First-principles data

Compound & Symmetry & Case & Functional & Remark & Result \\
\hline
hexagonal Sc4InAl(11-20) surface & P-6m2 & 7.4 Å thick film & DFT-HSE06 & doubtful: it includes the strain energy of another functional's geometry & surface formation energy 1.3 J m-2 \\
Ca2ZnGa6 & C2/m & (110) surface, 5.0 Å film & HISS & - & work function φ 2.8 eV \\
RbKAuSb & P21/m & neutral K vacancy, 32-atom cell & MS-PBEl & - & net spin magnetisation per cell 0.999 μ_B; maximum local spin moment 0.077 μ_B \\
YBiO2I2 & P4mm & neutral I vacancy (next to 1 Bi, 8 I, 4 O and 4 Y), 24-atom cell, from the pure elements & DFT-r2SCAN & doubtful: it includes the strain energy of another functional's geometry & energy of formation 3.6 eV \\